crystal & theory & remark & free energy of adsorption with harmonic vibrational contributions at 200 °C and 10 Pa [eV] & free energy of adsorption with harmonic vibrational contributions at 300 °C and 10 Pa [eV] & free energy of adsorption with harmonic vibrational contributions at 400 °C and 10 Pa [eV] \\
\hline
HCHO adsorbed on Al-terminated Ni2Al3(10-11) & r2SCAN+rVV10//rev-vdW-DF2 & the same calculation in rev-vdW-DF2 missed its lab check on binding energies & -1.46 & -1.20 & -0.94 \\